crystal & symmetry & system & method & remark & result \\
\hline
gas-phase reaction Ti(NMe2)4 + H2O → Ti(NMe2)3(OH) + HNMe2 & - & - & PBE0-D3(BJ) & - & modulus of the imaginary harmonic frequency of the transition structure 515 cm⁻¹; O···H separation in the TS structure for the bond undergoing scission 1.108 angstrom; Ti···N separation in the TS structure for the bond undergoing scission 2.101 angstrom; internuclear distance of the partially formed N-H bond in the activated complex 1.405 angstrom; internuclear distance of the partially formed Ti-O bond in the activated complex 2.262 angstrom \\
CHCCH* dissociation to CHCC* + H* on the CoSi$_2$(110) surface exposing both Co and Si & - & - & RPBE//rev-vdW-DF2 & not checked against measurements & energy of reaction with all species adsorbed separately 0.29 eV \\
gas-phase reaction La(hmds)3 → La(hmds)2 + hmds & - & hmds: bis(trimethylsilyl)amido & PBE0-D3(BJ) & - & La-N bond length to the leaving ligand in the reactant 2.337 angstrom; total WMBO to the leaving ligand 0.77; relaxed force constant of the bond that breaks 138 N/m; sum of Bader atomic charges over the leaving ligand in the reactant -0.70 e; vertical bond dissociation energy, electronic energy only 518 kJ/mol \\
the gas-phase ion-pair formation e⁻ + RhCp(CO)(NMe3) → Rh(CO)(NMe3)⁺ + Cp⁻ + e⁻ & - & - & B2GP-PLYP-D3(BJ)//ωB97X-D3(BJ) & not checked against measurements; a ground state's spin is unsure & minimum energy thermochemically required for the reaction at 0 K 8.17 eV \\
WSi2 & I4/mmm & Mg on W's site at the stacking fault on (110), with a shift of 1/4[1-11] & DFT-r2SCAN & not checked against measurements & segregation energy at the site closest to the fault plane (negative = bound) 0.060 eV; segregation energy at the lowest-energy site near the fault (negative = bound) -0.230 eV \\
single Ru adatom on Ru(0001) with 3% in-plane biaxial compression & - & - & DFT-PBEsol & the same calculation in r2SCAN+rVV10 missed its lab check on metal adatoms; functionals disagree on its spin & ΔE$_{ads}$ from the free atom (negative = exothermic) -5.990 eV \\
P21/c monoclinic phase of HfO$_2$ with Al dopants on 3.12% of cation sites and V co-dopants on 3.12% & - & fully relaxed, single Hf$_{30}$AlVO$_{64}$ SQS & DFT-r2SCAN & not checked against measurements & shortest cell edge in the pseudocubic setting 5.101 angstrom; intermediate pseudocubic lattice constant 5.132 angstrom; longest cell edge in the pseudocubic setting 5.314 angstrom \\
[Cu(C$_3$H$_4$N$_2$)(H$_2$O)$_2$]+ in water & - & T-shaped, singlet, ligand bound by 1 ring N, protonated at ring N; ligand, in any protonation state: imidazole & ωB97M-V/SMD//B3LYP-D4 with 12 explicit outer waters & a structure keeps a stray imaginary mode & summed IAO partial charge of the outer waters 0.22 e \\
amorphous SiO2 with 4.1 OH per nm², carrying the product of Ru(chd)(CO)3 → Ru(chd)(CO)2* + CO & - & reaction Ru(chd)(CO)2* + H2 → Ru(chd)(CO)(H2)* + CO (with the co-reactant's H-H bond parted), A = 1.45 nm², P = 10 Pa & transition-state theory on rev-vdW-DF2//r²SCAN+rVV10 & not checked against measurements; a higher saddle may lie on the way; one patch of a glass that a learned potential made; the precursor's own reaction is doubtful; the slab has a lower form & log10(r$_{net}$ / s⁻¹) per site at 150 °C, competing reactions neglected -14.2; log10(r$_{net}$ / s⁻¹) per site at 250 °C, competing reactions neglected -10.9; log10(r$_{net}$ / s⁻¹) per site at 350 °C, competing reactions neglected -8.6; log10(r$_{net}$ / s⁻¹) per site at 450 °C, competing reactions neglected -6.9 \\
low-density amorphous InGaZnO$_4$ (5.53 g/cm³) & - & O atom (bonded to 3 In and 1 Ga; 3.36 Å from the defect) at an O vacancy holding one H (charge +1; as H on metal; the missing O was bonded to 3 In and 1 Ga; nearest metals Ga at 1.9 Å, In at 2.5 Å, In at 2.5 Å, In at 2.6 Å and Ga at 3.3 Å) & DFT-r2SCAN & such values missed their lab check; a learned potential made the glass & oxygen-17 quadrupolar coupling C_Q -2.09 MHz; η$_Q$ 0.35 \\
BaNi2Si2 & Cmcm & r2SCAN structure, axes b < a < c & r²SCAN + SOC + Boltzmann transport with a constant mean free path & not checked against measurements & [ρ(B) − ρ(0)]/ρ(0) (orbital, B ⊥ J, mean of three axes, Bλ = 100 T nm) 1.0 %; [ρ(B) − ρ(0)]/ρ(0) (orbital, B ⊥ J, mean of three axes, Bλ = 1000 T nm) 17 %; orbital contribution to the longitudinal magnetoresistance at Bλ = 100 T nm, averaged over x, y and z 0.34 %; orbital contribution to the longitudinal magnetoresistance at Bλ = 1000 T nm, averaged over x, y and z 5.2 % \\
cyclo[CH(SiCl3)CHCHCHCH] adsorbed on Co/Si-terminated CoSi(100) & - & - & r²SCAN+rVV10//rev-vdW-DF2 & the same calculation in rev-vdW-DF2 missed its lab check on binding energies; the slab's lower magnetic state isn't used & ΔG$_{ads}$ (harmonic approximation, 200 °C, 10 Pa) -0.32 eV; ΔG$_{ads}$ (harmonic approximation, 300 °C, 10 Pa) -0.02 eV; ΔG$_{ads}$ (harmonic approximation, 400 °C, 10 Pa) 0.27 eV \\